{"formula": "monoclinic HfO2", "sg": "P21/c", "case": "Zr on Hf's site next to interstitial N, charge -1, at a 3-fold site of O, C1 symmetry", "xc": "RPBE at r2SCAN's lattice", "d(N–O) at the defect [Å]": 1.515}